Computed values

One impact of a neutral 15 eV Ar atom on amorphous SiO2 with 1.4 free OH per nm² (incident along the normal, aimed at a point 0.1 Å from the middle of the widest gap between the top atoms, on a line that passes 0.78 Å from O 3.4 Å below the top and 1.48 Å from Si 3.7 Å below the top, slab at 0 K, depths below the host's highest atom, negative above it) was studied in r2SCAN molecular dynamics (remark: the total energy wasn't well conserved; one trajectory, not a mean; a learned potential made the glass), where its instantaneous projectile kinetic energy (t = 68.8 fs) equals 0.69 eV, its instantaneous projectile kinetic energy (t = 125.8 fs) equals 1.85 eV, its instantaneous projectile kinetic energy (t = 166.3 fs) equals 1.97 eV, its instantaneous projectile kinetic energy (t = 208.3 fs) equals 1.91 eV and its instantaneous projectile kinetic energy (t = 250.3 fs) equals 1.93 eV.

Within HSE06-D3//r2SCAN+rVV10, SiMe2(NMe2)2 adsorbed on fluorinated α-Al2O3(0001), with 15.3 bridging F per nm² (coverage 0.73 per nm², intact) (remark: not checked against measurements) is found to have an adsorption energy (negative if bound) of -0.55 eV.

Within r2SCAN+rVV10//rev-vdW-DF2, the reaction Ru(chd)(CO)3* → Ru(chd)(CO)2* + CO* on Ru(0001) precovered with 7.5 H per nm² (1.59 nm² cell, chd: 1,3-cyclohexadiene) (remark: the same calculation in rev-vdW-DF2 missed its lab check on clean surfaces' barriers) is found to have an Ea from the adsorbed reactant of 0.14 eV, a TS energy vs. gas-phase reactant of -4.01 eV and a transition-state energy relative to that on the clean surface, both referenced to the gas phase of 0.16 eV.

Within harmonic transition-state theory on RPBE//rev-vdW-DF2, the reaction SiCl2N(CH3)2* → SiClN(CH3)2* + Cl* on Ru/Si-terminated CsCl-type RuSi(110) is found to have a 200 °C forward rate constant, log10(k/s⁻¹) of 7.4, a 300 °C forward rate constant, log10(k/s⁻¹) of 8.5, a 400 °C forward rate constant, log10(k/s⁻¹) of 9.2 and a log10 of the reverse rate constant in s⁻¹ at 300 °C, per site at unit coverages of 9.3.

Within ωB97X-D3(BJ), gaseous InCl2(NH2)⁻ (doublet, anion of: amidodichloroindium) is found to have a zero-point energy correction of 0.710 eV, a smallest harmonic wavenumber of 76 1/cm and a maximum harmonic wavenumber ν̃_max of 3590 1/cm.

Within PBE0-D3(BJ), the gas-phase reaction GeMe2(NH2)2 → GeMe(NH2)2 + Me is found to have an interatomic distance from germanium to the carbon atom of the leaving ligand in the reactant of 1.936 Å, a cumulative Wiberg-Mayer bond order of the leaving ligand to the remaining fragment of 0.90, a k_rel (relaxed force constant) of the bond undergoing dissociation of 272 N/m, a Bader charge of the leaving ligand in the reactant of -0.38 e and a De (frozen fragment geometries) of 390 kJ mol⁻¹.

An In atom (bonded to 5 O; 3.43 Å from the defect) at an O vacancy (charge +2; the missing O was bonded to 2 In and 1 Ga; nearest metals In at 2.4 Å, Ga at 2.5 Å, In at 2.6 Å, Ga at 3.2 Å and In at 3.4 Å) in low-density non-crystalline InGaZnO4 (mass density 5.24 g/cm³) was studied in HSE06 on r2SCAN geometries (remark: such values missed their lab check, which had only other elements; a learned potential made the glass), where its ¹¹⁵In C_Q equals 197 MHz.

The reaction N-SiHCl2* + NH3 → N-SiHCl(NH2)* + HCl (co-reactant's ligand exchange; following N-H* + SiHCl3 → N-SiHCl2* + HCl; the grafted Si is bonded to one NH of the surface) on β-Si3N4(0001) with 6.0 NH2 and 6.0 NH per nm² (1.50 nm² cell) was studied in transition-state theory on HSE06-D3(BJ)//r2SCAN+rVV10 (remark: r2SCAN+rVV10 missed its lab check on barriers; the products lie above the transition state), where its lg(r/s⁻¹) per free surface site, gas → TS, 1 Torr, 100 °C equals 1.9, its lg(r/s⁻¹) per free surface site, gas → TS, 1 Torr, 200 °C equals 1.9, its lg(r/s⁻¹) per free surface site, gas → TS, 1 Torr, 300 °C equals 2.0, its lg(r/s⁻¹) per free surface site, gas → TS, 1 Torr, 400 °C equals 2.0, its log10 k_ads→TS (k in s⁻¹) at 100 °C equals 9.6 and its log10 k_ads→TS (k in s⁻¹) at 200 °C equals 10.6.